compound & symmetry & system & lab value & functional & remark & electron band mass [m0] \\
\hline
M'-YTaO4 & - & (100) plane strained biaxially by +3% & - & LDA & - & 1.67 \\
TiWO5 & I4mm & lattice fixed to that of SnWO5 & - & r2SCAN & doubtful & 0.44 \\
BiCl3 & - & freestanding sheet, lattice fixed to that of YCl3 & - & PBE & - & 0.72 \\
HfSi2O6 & C222 & - & - & PBEsol & - & 0.57 \\
SnWO5 & Pm & (001) plane strained biaxially by -0.8% & - & PBEsol & doubtful & 0.61 \\
ordered GaP0.25As0.75 & Cm & - & GaP0.25As0.75 (alloy, F-43m): electron mass 0.15 m_e (5.7e+18 carriers per cm³, 300 K, n-type, reflectivity and Faraday rotation) & PBE & - & 0.03 \\
ordered Mg0.25Zn0.75O & P3m1 & (0001) plane strained biaxially by -1.5% & - & r2SCAN & - & 0.24 \\
In5AlP5As & P3m1 & uniaxial strain ∥ [1-100]: +2.4%, transverse dimensions constant & - & r2SCAN & - & 0.08 \\